At the PBEsol level, Sn-site Pd (Pd_{Sn}) in chalcopyrite CdSnP2 (space group I-42d, #122) (1 of 8 replaced) shows a ΔE_sub of 1.22 eV.